Calculated properties

Formula & Space group & Theory & N(E) within ~0.4 eV of E$_F$ [states/eV per atom] \\
\hline
PtPdLu$_2$P$_2$ & #8 & optB88-vdW & 0.371 \\